K2NaAu3C6 (space group C2/m); WC (remark: doubtful: it includes the strain energy of another functional's geometry); energy of mixing from NaAuC2 and KAuC2 in the P4/mmm structure: 11.73 meV/atom
KNa2Au3C6 (space group C2/m); HSE06 (remark: doubtful: it includes the strain energy of another functional's geometry); energy of mixing from NaAuC2 and KAuC2 in the P4/mmm structure: 15.42 meV/atom